At the r²SCAN+U level, K5NaNi4O8 (space group Amm2) shows an E<sub>form</sub> of -1.32 eV/atom.

According to Boltzmann equation in PET-MAD, on a structure that the potential relaxed and DFT didn't, ZnBeSe<sub>2</sub> (space group I-42d, no. 122) (temperature: 300) has an average lattice thermal conductivity at 300 K from the Boltzmann transport equation with a machine-learned potential of 18.39 W/(m·K), a lattice contribution to the thermal conductivity at 300 K, maximum over all directions (Boltzmann transport, machine-learnt potential) of 18.70 W/(m·K), a phonon thermal conductivity κ<sub>ph</sub> in the direction where it is lowest, from the Boltzmann equation with an ML potential at 300 K of 17.78 W/(m·K), a MLIP-based Boltzmann-transport lattice thermal conductivity anisotropy (highest/lowest direction) at 300 K of 1.05, a mean phonon thermal conductivity κ<sub>ph</sub> at 300 K for isotopically pure material (Boltzmann transport, machine-learned force field) of 19.90 W/(m·K) and a MLIP-predicted mean relative line width of the phonon modes at 300 K from the Peierls-Boltzmann equation of 0.51 %.

According to r²SCAN, Hf<sub>5</sub>CuSn<sub>3</sub> (space group P6<sub>3</sub>/mcm, no. 193) has a volumetric mass density of 11.92 g/cm3, a ΔE vs. competing phases of -15 meV atom⁻¹, a cohesive energy of 5.50 eV/atom and a density of states at the Fermi level of 0.75 per eV per atom.

According to PBEsol, Cu<sub>37</sub>Ga<sub>9</sub>Si<sub>6</sub> (space group R3m, no. 160) has a volume per atom of 12.1 Å³ per atom.

According to r²SCAN+U, quasi-harmonic to first order, FeAlTiO<sub>5</sub> (space group Cmc2<sub>1</sub>, no. 36) has an average linear thermal expansion coefficient at 300 K (r2SCAN+U) of 5.5 ppm/°C, a mean linear thermal expansion coefficient from 300 to 1000 K calculated with r2SCAN+U of 7.1 ppm/°C, a Grüneisen γ (r²SCAN+U, 300 K) of 1.18 and a r2SCAN+U thermal pressure coefficient at 300 K of 3.24 MPa/K.

At the r²SCAN level, the (130) Tl<sub>2</sub>Sb<sub>2</sub>O(PO<sub>4</sub>)<sub>2</sub> surface (space group Cm, no. 8) shows a surface energy γ of 0.18 J/m².

At the r²SCAN+U with independent particles and r²SCAN+U's gap, at long wavelengths level, CuFeO<sub>2</sub> (space group Pna2<sub>1</sub>, no. 33) shows a Δn(ω→0) in the IPA of 0.284 and a static refractive index in the independent-particle approximation of 2.79.

At the HSE06 level, HfSn<sub>2</sub>O<sub>6</sub> (space group Pnnm, no. 58) shows a calculated smallest direct gap of 3.70 eV and a calculated E<sub>gap</sub> with SO coupling of 3.71 eV.

At the r²SCAN+rVV10 level, IrTe<sub>3</sub> (space group P2<sub>1</sub>/c, no. 14) shows a shear elastic modulus of 48 GPa and a Young's modulus (Y) of 118 GPa.

According to r²SCAN, Sc<sub>2</sub>CuN (space group P4/nmm, no. 129) has an E<sub>form</sub> of -1.19 eV/atom.

According to AMSET without the carriers' screening of phonons (r²SCAN's bands fitted to HSE06's, with spin-orbit coupling), Tl<sub>4</sub>SrTe<sub>3</sub> (space group I4/mcm, no. 140) (temperature: 600, bands: hse06, carriers: holes, doping: 19) has a thermoelectric power from AMSET for 10¹⁹ holes/cm³ at 600 K of 198 μV/K, an AMSET power factor S²σ at optimal hole doping at 600 K of 3.2 μW/(cm K²), a p-type PF_max (AMSET, best axis, 600 K) of 4.6 μW/(cm K²), a p-type power factor anisotropy at 600 K (AMSET, best-axis peak over worst-axis value at the same doping) of 5.1 and a figure of merit zT at 600 K and optimal hole doping, using an assumed value of κ<sub>l</sub> of 0.15.

According to r²SCAN+rVV10, the (001) Na<sub>2</sub>LaSbS<sub>4</sub> surface (space group C2, no. 5) has a surface energy γ of 0.45 J/m².

At the r²SCAN level, Ir<sub>3</sub>Si (space group I4/mcm, no. 140) shows a total magnetic moment per atom of 0.00 μ_B/atom.

According to strained cells' stresses (r²SCAN+rVV10), CuMgInTe3 (space group Cm) has a longitudinal elastic stiffness given to AMSET of 70 GPa.

At the r²SCAN+rVV10 level, MgAlSbTe (space group R3m) shows a shear elastic modulus of 21 GPa and a Young's modulus (Y) of 54 GPa.

At the r²SCAN level, LaMg<sub>5</sub>Sb<sub>9</sub>Se<sub>9</sub>S<sub>11</sub> (space group Cm, no. 8) shows a shear elastic modulus of 12 GPa and a Young's modulus (Y) of 31 GPa.